crystal & system & theory & Wiberg bond order from Mo to the ligand's phenolic O & Wiberg bond order from Mo to the ligand's carbonyl O & lowest Wiberg bond order from Mo to oxo & highest Wiberg bond order from Mo to oxo & Wiberg bond order from Mo to water \\
\hline
[MoO3(C6H5O3)(H2O)]- in aqueous media & distorted octahedral, singlet, ligand bound by 1 carbonyl O and 1 phenolic O; ligand, in any protonation state: maltolate & ωB97M-V/SMD//B3LYP-D4 with no outer waters & 0.39 & 0.26 & 1.47 & 1.52 & 0.13 \\